Simulation summary

Within r2SCAN+rVV10, the tungsten(110) [Im$\bar{3}$m]/gallium phosphide (110) [F$\bar{4}$3m] interface (remark: this method failed a lab check: work of separation) is found to have an interfacial work of separation of 3.08 J m-2.

Within r2SCAN+rVV10 with HSE06 band edges, an indium antimonide (110) [F$\bar{4}$3m]/barium titanate (11$\bar{2}$0) [R3m] heterostructure is found to have a valence band offset (InSb relative to BaTiO$_{3}$) of 3.13 eV and a conduction band offset (InSb relative to BaTiO$_{3}$) of -0.45 eV.

the interface of CaHf$_{0.5}$Ge$_{0.5}$O$_{3}$ with sodium tantalate on a (001) CaHf$_{0.5}$Ge$_{0.5}$O$_{3}$ substrate was studied in a dielectric-dependent hybrid + spin-orbit coupling, where its valence band offset (CaHf$_{0.5}$Ge$_{0.5}$O$_{3}$ relative to NaTaO$_{3}$) equals -0.112 eV, its calculated band gap of CaHf$_{0.5}$Ge$_{0.5}$O$_{3}$ equals 7.057 eV and its calculated band gap of NaTaO$_{3}$ equals 4.487 eV.

Within r2SCAN+rVV10, the W5Si3-type pentamolybdenum trisilicide (101)–tin(100) interface is found to have an interfacial work of separation of 2.19 J m-2, an interfacial work of adhesion (bounded above by 2γ of the metal) of 1.19 J m-2, a wetting angle of 0 degrees and an interface distance d$_{int}$ of 1.92 Å.

Within HSE06 with r2SCAN's spin-orbit shift, WTeSe on WSi2N4 is found to have a calculated band gap of WSi$_{2}$N$_{4}$ of 2.730 eV and a calculated band gap of WTeSe of 1.493 eV.

Within DFT (r2SCAN), the 6H-SiC(000$\bar{1}$)/beryllium interface is found to have an areal energy density of the interface of 2.07 J m-2.

the silicon(100)/Nb$_{3}$Ga interface was studied in DFT (r2SCAN), where its areal energy density of the interface equals 0.35 J m-2.

the holmium arsenide (100) [Fm$\bar{3}$m]/lead fluoride (110) [Fm$\bar{3}$m] interface was studied in r2SCAN+rVV10, where its closest atomic contact across the interface equals 2.23 Å and its interfacial dipole equals 1.34 eV.

the Sr-terminated orthorhombic perovskite-type strontium zirconate (101)–rhenium(0001) interface was studied in r2SCAN+rVV10 with HSE06 band edges, where its Schottky barrier to the conduction band equals 1.89 eV.

monolayer MoSi2N4 on NbS2 was studied in r2SCAN+rVV10, where its unrelaxed work of separation W$_{sep}$ equals 0.329 J m-2, its vertical distance between the monolayer and the surface equals 3.278 Å, its contact work function equals 6.282 eV and its vacuum-level shift ΔE$_{vac}$ upon sheet adsorption equals -0.828 eV.

the aluminum nitride (10$\bar{1}$0) [P6$_{3}$mc]/tungsten(100) [Im$\bar{3}$m] interface was studied in r2SCAN+rVV10 (remark: this method missed its lab check), where its out-of-plane static dielectric constant of the film material (bulk value) equals 7.74 and its electronic contribution to the film material's bulk dielectric constant along the normal equals 4.19.

Within r2SCAN with hybrid band edges, a film of amorphous La$_{0.5}$Ta$_{0.5}$O$_{1.22}$N$_{0.52}$ on gallium nitride (remark: a learned potential made the glass; this method failed a lab check: barrier for electrons) is found to have a conduction band offset (La$_{0.5}$Ta$_{0.5}$O$_{1.22}$N$_{0.52}$ relative to GaN) of 1.099 eV.